First-principles data

Compound  Space group  Method  Calculated VBM–CBM gap [eV]
Al₂Ti  P6₃/mmc, hexagonal  r2SCAN  0.00
GeIr₂O₆  C2/m, monoclinic  r2SCAN+rVV10  0.51
Ge  P4₃2₁2, tetragonal  HSE06  0.95
GeP₄SiZn₂  I4̄, tetragonal  evGW0  2.14
AuInPd₄  C2/m, monoclinic  r2SCAN+rVV10  0.00
Sr8Ta15AsO48  P1  r2SCANh  4.62
ordered Hg₀.₂₅Zn₀.₇₅Se  Pmn2₁, orthorhombic  HSEsol  1.61
B₂BaNa₄O₃₀Si₁₀Ti₂  P1̄, triclinic  DD-RSH-CAM with spin-orbit coupling  8.31
Sr2HgZn2(PO4)2(TeO3)2  P21/c  HSE06  4.64
Se₄Sn₂Ti  Pbam, orthorhombic  r2SCAN+rVV10  0.12
Ca₃Ga₂N₄  C2/c, monoclinic  DD-RSH-CAM with spin-orbit coupling  3.54
AlLaO₄Sr  P2₁2₁2₁, orthorhombic  DD-RSH-CAM with spin-orbit coupling  7.39